Computed values

Compound & Space group & Functional & Electron mass 19° off the c-axis [m_e] & Electron m* (∥ b) [m_e] & Electron mass in a direction 19° away from the perpendicular to the b–c plane [m_e] \\
\hline
C12H12O4 & P21 & r²SCAN+rVV10 & 2.1 & 11 & 11 \\